According to PET-OMat-S (machine-learned potential), the (001) face of N5 Ti4 Zr1 (I4/m) (thickness t = 6.4 Å) has an E_surf of 1.05 J m⁻².